crystal, space group, case, method, remark, result
TaS₂, -, "sheet, under an in-plane biaxial strain of +3%", LDA, -, "density of states within about 0.2 eV of the Fermi level 0.558 states/eV per atom; energy relative to the unstrained cell 20.55 meV/atom; mean in-plane stress, positive in tension 3.323 N/m"
NbSSe, -, sheet, PBE, -, density of states within about 0.2 eV of the Fermi level 0.931 states/eV per atom; mean in-plane Young's modulus of the sheet 83.01 N/m
MnPdAsCl, P3m1, at 4 GPa, PBE, doubtful, density of states within about 0.2 eV of the Fermi level 0.290 states/eV per atom; spin polarisation near the Fermi level -18.74 %
ordered Zr₀.₄Ti₀.₆N, #166, sheared by +1.5% between the [0001] and [11̄00] axes, LDA, -, density of states within about 0.2 eV of the Fermi level 0.378 states/eV per atom; energy relative to the unstrained cell 1.602 meV/atom; shear stress 3.376 GPa
ordered RuGe₀.₅Si₀.₅, #26, at the lattice parameters of Ni₂GeSi, PBEsol, -, density of states within about 0.2 eV of the Fermi level 0.714 states/eV per atom
Pt₂ZnCoO₄, #10, -3% biaxial strain parallel to (100), rev-vdW-DF2, -, density of states within about 0.2 eV of the Fermi level 0.573 states/eV per atom
NaGaZr₂O₆, #123, -, r2SCAN, -, density of states within about 0.2 eV of the Fermi level 0.438 states/eV per atom
MoSi2-type Ti₂Pd, -, -, PBEsol, -, density of states within about 0.2 eV of the Fermi level 0.647 states/eV per atom; mean Fermi velocity 4.050 10⁵ m/s